| formula | symmetry | method | ΔHf [eV atom⁻¹] |
|---|---|---|---|
| PdF4 | I41md | r2SCAN meta-GGA | -1.36 |
| NbVC | Cmmm | DFT (PBEsol) | -0.49 |